Computed values

Formula; Symmetry; Case; Theory; Result; experiment
LaPdGeN; P4/nmm; -; DFT-PBEsol; volume 17.1 Å^3/atom; -
LaYO₃; P6̄m2; N_O, 1 out of 18; r2SCAN+D3(BJ); "total magnetic moment per cell 1 μB; largest single-site spin moment (m_max) 0.755 μB"; -
Co2B; I4/mcm; N substituting for B, 1 in 8; r2SCAN+rVV10; substitutional energy 2.69 eV; -
Mg₂SiO₄; P3̄m1; -; rev-vdW-DF2; "theoretical maximum bandgap in the neighbourhood of the Fermi energy 4.393 eV; theoretical ε(lowest unoccupied) − ε(highest occupied) 4.393 eV"; Mg2SiO4 (forsterite, Pnma): band gap 8.8 eV